Simulation summary

Within PBE, the (0001) facet of ReFe3 (P63/mmc) (6.0 Å slab) (remark: doubtful) is found to have a work function of 5.03 eV.